DFT (LDA) run on CsZnInCl₆ (cesium zinc indium chloride) (P312), (112̄0) facet, 12.9-Å-thick slab finished: calculated smallest direct gap = 3.299 eV